When the recoil ejection of Cl from the surface of (100) silicon substrate, originally bare with buckled dimers in a p(2×2) pattern, that has taken up 1.7 × 10¹⁴ HCl/cm² (PKA: outermost Cl with 1 Cl–Si bond to the surface, E_PKA = 5.04 eV, direction: outward normal, cell: 1.18 nm², temperature: 0 K, one trajectory) is calculated with r²SCAN molecular dynamics, the force on chlorine directed back towards the surface at 10.16 fs is 2.59 eV/Å, the force on chlorine directed back towards the surface at 22.47 fs is 2.30 eV/Å, the force on chlorine directed back towards the surface at 35.67 fs is 1.85 eV/Å, the force on chlorine directed back towards the surface at 55.47 fs is 0.99 eV/Å and the force on chlorine directed back towards the surface at 77.47 fs is 0.37 eV/Å.
When a neutral O atom interacting with a neutral Co atom in vacuum (lowest-energy state found, μ > 0 for Co(δ+) polarity) is calculated with scalar-relativistic r²SCAN, the dipole moment μ at an interatomic distance of 0.9 Å is -1.43 D, the dipole moment μ at an interatomic distance of 1 Å is -0.74 D, the dipole moment μ at an interatomic distance of 1.1 Å is 0.16 D, the dipole moment μ at an interatomic distance of 1.2 Å is 1.12 D, the dipole moment μ at an interatomic distance of 1.3 Å is 2.07 D and the dipole moment μ at an interatomic distance of 1.4 Å is 2.86 D.
When wurtzite-type ZnO containing 2.08 at.% substitutional sulfur on an anion basis (Zn48O47S periodic cell, no epitaxial constraint, relaxed lattice) is calculated with hybrid DFT (HSE06) (remark: not checked against measurements), the longitudinal sound velocity v33^D is 6.43 km/s.
We ran r²SCAN-D4//PBE0-D3(BJ) on the gas-phase reaction Ti(nPr)Cl3 → TiHCl3 + propene (remark: not checked against measurements) and found that its ΔrH(298 K) is 146.4 kJ mol⁻¹.
We ran LAK on r²SCAN geometries on an O atom (bonded to 1 In, 1 Ga and 2 Zn at 1.87 to 2.24 Å) (the lower in coupling of 2 such) in non-crystalline In–Ga–Zn oxide with [In]:[Ga]:[Zn] = 1:3:6 (defect-free, melt-quenched sample 3) (remark: such values missed their lab check; a learned potential made the glass) and found that its ¹⁷O QCC (C_Q) is -3.22 MHz.
When silicon replacing indium (Si_In) in w-indium nitride is calculated with r²SCAN with HSE06 band edges (remark: a further charge may be stable; this method missed its lab check), the highest thermodynamically stable charge state is 1 e and the lowest thermodynamically stable charge state is 0.00 e.
We ran TASK on r²SCAN geometries on Al-doped InGaZnO4 (R3m, 4% of Zn sites, 4.9×10²⁰ cm⁻³) (Ga and Zn on separate crystal planes, periodically arranged neutral dopants, cell fixed to the undoped r2SCAN one, spin-orbit interaction omitted) (remark: the same calculation in HSE06 missed its lab check) and found that its BM shift (undoped host, RBA, same electron density n) is 0.721 eV, its rigid-band electron optical effective mass of the undoped host at equal carrier density is 0.369 m_e and its unscreened plasma energy Ep for an equal density of conduction electrons in the frozen band structure of the undoped crystal is 1.35 eV.
When interstitial C next to interstitial O in 4H-SiC (P63mc) (4H polytype, charge 0, C1 symmetry) is calculated with HSE06 at r²SCAN's lattice, the interatomic distance d_C–C from the defect C, averaged over 2 adjacent C atoms is 1.523 Å and the oxygen–carbon bond distance in the defect center is 1.458 Å.
We ran DFT (LDA) on a 3-layer stack of GaS in AbbA BccB AbbA stacking (site order: bottom to top, uppercase = anion) (remark: not checked against measurements) and found that its valence band edge referenced to the upper vacuum level is -5.882 eV and its CBM vs. vacuum (top surface) is -4.143 eV.
We ran LAK + Boltzmann transport with a constant mean free path on LuAuIn (P-62m) (r2SCAN structure) (remark: the same calculation in r2SCAN missed its lab check; so anisotropic that a polycrystal's value can lie far from the mean) and found that its ordinary RH at 295 K (H ∥ a, low-field limit, negative if electron-like) is 2.75 ×10⁻¹⁰ m³/C, its weak-field ordinary Hall constant at 295 K for a c-axis field (positive if hole-like) is 52.9 ×10⁻¹⁰ m³/C and its orientationally averaged weak-field ordinary Hall coefficient at 295 K is 19.5 ×10⁻¹⁰ m³/C.
When a neutral In atom interacting with a neutral Ir atom in vacuum (lowest state found, impact parameter b = 0, vs. Ecm) is calculated with scalar-relativistic CCSD(T) (remark: not checked against measurements), the internuclear separation at closest approach for E = 300 eV is 0.996 Å.
When gaseous Ga(EtCp)Me2 (name: (ethylcyclopentadienyl)dimethylgallium) is calculated with binary-encounter-Bethe (BEB) theory on Hartree-Fock orbitals with an ωB97M-V threshold (remark: not checked against measurements), the total electron ionization cross section at 50 eV is 23.6 Å², the total electron ionization cross section at 70 eV is 25.0 Å², the total electron ionization cross section at 100 eV is 24.3 Å², the total electron ionization cross section at 200 eV is 19.3 Å², the total electron ionization cross section at 500 eV is 11.5 Å² and the total electron ionization cross section at 1000 eV is 7.02 Å².
When the Al monovacancy on the Al termination of D022-type Al3Nb(103) (lowest-energy termination, no surface reconstruction) is calculated with RPBE (remark: the same calculation in r2SCAN missed its lab check on pure metals' adatoms; uses lower magnetic states in which it wasn't relaxed; this ideal face wouldn't be stable in equilibrium), the energy barrier to migration parallel to [010] is 0.76 eV and the activation energy for migration across [010] is 1.49 eV.
We ran DFT-PBEsol on the gold–vacancy pair (V_Ti–Au_Ti) in α-titanium (No. 194) (at the global minimum of its migration energy profile) and found that its solute local moment is 0.0 Bohr magnetons and its total magnetization change on defect formation is 0.0 Bohr magnetons.
We ran harmonic transition-state theory on rev-vdW-DF2 on the reaction Al(Me-amd)I* → Al(Me-amd)* + I* on Al/Sc-terminated Al3Sc(111) (Me-amd: N,N'-dimethylacetamidinate) (remark: this method missed its lab check on barriers) and found that its log₁₀ of the forward rate constant kf (s⁻¹) at 200 °C is 10.6, its log₁₀ of the forward rate constant kf (s⁻¹) at 300 °C is 10.8, its log₁₀ of the forward rate constant kf (s⁻¹) at 400 °C is 11.0 and its log10 kb (s⁻¹ per site, unit coverages) at 300 °C is 13.1.
We ran HSE06 on r²SCAN+rVV10 geometries on Ca-substituted Pbca Hf0.5Zr0.5O2 (antipolar orthorhombic), Ca/(all cations) = 3.12%, compensating O vacancy site fraction = 1.56% (Zr16Hf15CaO63 SQS supercell, one configuration, matched to the polar phase's (111) plane at +3% biaxial strain, own lowest-energy orientation) (remark: not checked against measurements) and found that its relative energy (polar Pca2_1 film = 0) is 6.7 meV per formula unit.
When an isolated Rh adatom on Rh(111) with 0.25 ML of Zr substituted into the surface layer is calculated with r²SCAN+rVV10 (remark: not checked against measurements; the program warned about an electronic state; the slab's magnetism may be an artefact; the added element's arrangement is assumed), the lowest-barrier direction's hop activation energy is 0.401 eV.
We ran HISS on Si on Hf's site near the interface of HfO2 on Si(001) (4.1 Å into amorphous HfO2 from interface 2, the lower (001) face of Si against HfO2, site bonded to 7 O) (remark: one site in one model; shallow levels aren't counted) and found that its single stable charge state over the full range of EF in the Si gap is 0.00 e.
When the gas-phase dissociative ionization e⁻ + GaMe(NHtBu) → Ga(NHtBu) + CH3⁺ + 2 e⁻ is calculated with PBE0-D3(BJ)//ωB97X-D3(BJ) (remark: not checked against measurements), the thermodynamic threshold (T = 0 K) is 11.15 eV.
When N on O's site next to a vacancy of O in MgO (Fm-3m) (charge -1, atom: O with 6 Mg at 2.06 to 2.15 Å, 3.0 Å from the defect) is calculated with r²SCAN ΔSCF (remark: such values missed their lab check), the change in oxygen 1s binding energy from its perfect-crystal value is -0.64 eV, the initial-state O 1s binding-energy shift with respect to the pristine crystal is -0.49 eV and the final-state term of the O 1s CLS (referenced to the defect-free bulk) is -0.15 eV.
When the reaction Ru(EtCp)(NC4H4) → Ru(EtCp)* + NC4H4* (Ru(EtCp)(NC4H4) = (ethylcyclopentadienyl)(pyrrolyl)ruthenium) on clean Ru(0001) surface (surface cell area 1.01 nm²) is calculated with rev-vdW-DF2//r²SCAN+rVV10 (remark: r2SCAN+rVV10 missed its lab check on barriers; a higher saddle may lie on the way; crowded by its periodic images), the saddle-point energy relative to the isolated reactants is -3.17 eV.
We ran transition-state theory on CCSD(T)//PBE0-D3(BJ) on the gas-phase reaction CoCp2 + NH3 → CoCp(NH2) + CpH (remark: not checked against measurements; the saddle lies below the separated products; a ground state's spin is unsure; a large T1 diagnostic; the products need a change of spin; the barrier from the reactants' complex may be much higher) and found that its log10 k_eff (s⁻¹) per molecule at 100 Pa co-reactant pressure and 200 °C is -15.0, its log10 k_eff (s⁻¹) per molecule at 100 Pa co-reactant pressure and 300 °C is -11.9 and its log10 k_eff (s⁻¹) per molecule at 100 Pa co-reactant pressure and 400 °C is -9.7.
We ran r²SCAN with half a core hole on an O atom (neighbours Zn at 1.95 Å (which has 4 O), In at 2.22 Å (5 O), In at 2.22 Å (6 O), Zn at 2.34 Å (5 O)) in non-crystalline In–Ga–Zn oxide with [In]:[Ga]:[Zn] = 2:1:1 (pristine, quenched model 4, 1 eV broadening, energies calibrated against the measured ZnO peak) (remark: such values missed their lab check; a learned potential made the glass) and found that its O K-edge absorption threshold (taken at a cross-section of 0.25 Mb) is 531.45 eV, its O K-edge XAS centroid (528–548 eV) is 537.86 eV, its oxygen K-edge absorption peak energy (1st of 2 peaks) is 533.5 eV and its O K-edge NEXAFS peak energy (2nd peak out of 2) is 537.7 eV.
When single Bi atom on freestanding pristine monolayer 1H-NbS2 is calculated with rev-vdW-DF2 (remark: the same calculation in r2SCAN+rVV10 missed its lab check), the binding strength at the deepest site, measured from the isolated atom (positive if bound) is 2.84 eV, the energy at the penetration transition state, referenced to the free atom is 2.35 eV, the relative energy of the deepest site (zero: Bi atom in its bulk) is -0.06 eV and the E_f of the penetration transition state (μ_Bi = bulk Bi) is 5.13 eV.
When the reaction Ru(tmm)(CO)3 → Ru(tmm)(CO)2* + CO (Ru(tmm)(CO)3 = tricarbonyl(trimethylenemethane)ruthenium) at a full inhibitor layer of acetylacetone (enol) (bound by Hacac + OH* → C5H7O2* + H2O; 3.3 per nm²) on non-crystalline HfO2 with 6.7 surface OH groups per square nanometer (surface cell area 1.19 nm²) is calculated with ωB97M-V//r²SCAN+rVV10 (remark: not checked against measurements; from a constrained structure, not a true saddle; one patch of a glass that a learned potential made), the saddle-point energy relative to the isolated reactants is 3.62 eV, the activation barrier relative to the adsorbed state is 4.23 eV and the ETS(inhibited) − ETS(uninhibited), each at its best site is 2.91 eV.
When CoCp(CO)2 adsorbed on amorphous SiO2 with 4.1 Si-CH3 per nm² (molecularly adsorbed at 0.69 per nm²) is calculated with RPBE-D3//r²SCAN+rVV10 (remark: not checked against measurements; one small patch, and a learned potential made the glass), the adsorption energy E_ads (negative = exothermic) is -0.61 eV.
When Zn/Si co-substituted Al0.75Sc0.25N in the layered hexagonal phase, kept flat, with cation-site fractions of 8.33% and 8.33%, respectively (0 GPa, Al28Sc12Si4Zn4N48 quasirandom supercell, single configuration) is calculated with DFT-PBEsol (remark: not checked against measurements), the energy relative to the wurtzite-type (B4) structure is 114.2 meV per formula unit.
We ran optB88-vdW//rev-vdW-DF2 on AlHF2 adsorbed on W(110) (remark: the same calculation in rev-vdW-DF2 missed its lab check on binding energies) and found that its G_ads (harmonic), 10 Pa, 200 °C is -1.17 eV, its G_ads (harmonic), 10 Pa, 300 °C is -0.92 eV and its G_ads (harmonic), 10 Pa, 400 °C is -0.67 eV.
When the gas-phase reaction AlCl2(OEt) → AlCl2 + OEt is calculated with r²SCAN-D4//PBE0-D3(BJ) (remark: not checked against measurements), the BDE at 298 K is 440.0 kJ mol⁻¹.
When an individual Re adatom on monolayer graphene (adsorbed without reacting with the surface) is calculated with DFT-PBEsol (remark: the same calculation in r2SCAN+rVV10 missed its lab check), the energy required to remove the adatom from the surface to vacuum as a free atom is 0.09 eV.
When dissociative ionization of gaseous Al(SH)3 to Al(SH)2⁺ + SH + 2e⁻ by electron impact is calculated with PBE0-D3(BJ)//ωB97X-D3(BJ) (remark: not checked against measurements), the thermodynamic threshold (T = 0 K) is 11.09 eV.
When Cd on In's site in zinc-blende InP (F-43m) is calculated with r²SCAN+rVV10, the QTAIM charge of the Cd atom with the defect in the -1 charge state is 0.62 e.